Computed values

PBE+U run on Na2VSi3O9 (R3) finished: maximum site-projected spin moment = 1.020 Bohr magnetons
PET-OMAD-S (machine-learned potential) run on Ge5Si (P-3m1) (remark: without LO-TO splitting) finished: highest Γ-point phonon frequency = 383 cm⁻¹
DFT (LDA) run on Sc2GaAl2Sb5 (Cc) (remark: doubtful: it includes the strain energy of another functional's geometry) finished: ΔEf = -0.2 eV atom⁻¹
DFT-r2SCAN run on cristobalite-like BO4P, -0.5% uniaxial strain along [100] (remark: doubtful) finished: mh* (harmonic average over directions) = 3.667 m0
revPBE run on Cu2La2O6Sr (No. 139), -3% uniaxial strain along [100] finished: computed band gap Eg = 0.0 eV
rVV10 run on O10PdPtSe4 (No. 2), +2.4% uniaxial strain along [001] finished: cell parameter a = 5.690 angstrom, lattice constant b = 6.726 angstrom, unit-cell parameter c = 7.243 angstrom, density ρ = 5.380 g cm⁻³, mean nearest-neighbour distance = 1.787 angstrom, shortest bond length from Pd to its first coordination sphere = 2.061 angstrom
revPBE run on Cd2SSe (Cm) (remark: doubtful: it includes the strain energy of another functional's geometry) finished: E − E(Cm order, 44% unlike pairs) = 1.153 meV atom⁻¹
MACE-MPA-0 (machine-learned potential) run on BaO2SeSn (No. 123) finished: lowest optical phonon frequency at Γ (imaginary shown as negative) = -110.5 cm⁻¹